1. HfTiO4 (hafnium titanate) (P2/c, no. 13), (001) surface plane, 10.2 Å film: GGA-PBE electron affinity χ 3.87 eV
2. Mo2N3Ta (R32, no. 155): GGA-PBE (remark: doubtful: it includes the strain energy of another functional's geometry) ΔH_mix relative to MoN (P-6m2) and TaN (P-6m2) -2.457 meV atom⁻¹
3. HfZrO4 (HZO) (I-4m2, no. 119), (100) surface plane, 6.0 Å film: HSE06@PBE calculated Eg^dir 5.820 eV
4. CoFe (100) surface (Cmmm, no. 65), 4.2 Å film: GGA-PBEsol net spin moment 2.29 Bohr magnetons per atom
5. AsIn5NP3 (010) surface (Imm2, no. 44), 6.1 Å film: r²SCAN+D3(BJ) ionization energy 4.90 eV
6. CuO (P42/mmc), (101) surface, 10.1 Å film: GGA-PBE electronic density of states near the Fermi level (within about 0.2 eV) 0.608 states/eV per atom
7. Se4SnTi (C2/m, no. 12), atomically thin sheet, 2 layers: GGA-PBEsol E_vac − EF 5.74 eV
8. CK2Sn2Te (11-20) surface (P3m1, no. 156), 3.8 Å film: GGA-PBEsol calculated energy gap 0.00 eV